Simulation summary

Ca2Zn3Pb6(1 3 0) surface (No. 63)
functional: r²SCAN
surface energy γ: 0.5 J m⁻²

LiNbO3-type ZnSnO3 (R3c), (10-14) surface
functional: r²SCAN
remark: may be polar
surface energy γ: 1.7 J m⁻²

Zr5Al3N (P63/mcm), (21-30) surface
functional: LDA
surface energy γ: 2.0 J m⁻²

Ba2Ti6O13(1 1 0) surface (No. 12)
functional: r²SCAN
surface energy γ: 1.0 J m⁻²